First-principles data

alpha-Al2O3 (R-3c, #167), nearest-neighbor V_Al–H_i pair, Q = 0, S = 1, ~C1
functional: DD-PBE0 on HSE06 geometries
remark: the ground state is unsure
spin population summed over all Al atoms: -0.03 electrons
spin population summed over all H atoms: 0.00 electrons
spin population summed over all O atoms: 2.03 electrons